DFT results

formula	space group	case	theory	n-type Seebeck coefficient S (10¹⁹ cm⁻³, 600 K, DOS-proportional scattering) [uV/K]	Seebeck coefficient α at nh = 10¹⁹ cm⁻³ and T = 600 K with relaxation time τ ∝ 1/DOS [uV/K]
Na2ZnPtO4	P2/c, no. 13	temperature: 600, bands: hse06, doping: 19	Boltzmann transport with scattering in proportion to the density of states (r2SCAN's bands fitted to HSE06's, with spin-orbit coupling)	-442	488
As2TeSe2	C2/m, no. 12	temperature: 600, bands: hse06, doping: 19	Boltzmann transport with scattering in proportion to the density of states (r2SCAN's bands fitted to HSE06's, with spin-orbit coupling)	-240	311
BiGa2S4	P4/nnc, no. 126	temperature: 600, bands: hse06, doping: 19	Boltzmann transport with scattering in proportion to the density of states (r2SCAN's bands fitted to HSE06's, without spin-orbit coupling)	-591	475
Ga4SnSb2Te	I-42m, no. 121	temperature: 600, bands: hse06, doping: 19	Boltzmann transport with scattering in proportion to the density of states (r2SCAN's bands fitted to HSE06's, with spin-orbit coupling)	-13	240
SrCu2GeSe4	Ama2, no. 40	temperature: 600, bands: hse06, doping: 19	Boltzmann transport with scattering in proportion to the density of states (r2SCAN's bands fitted to HSE06's, with spin-orbit coupling)	-320	382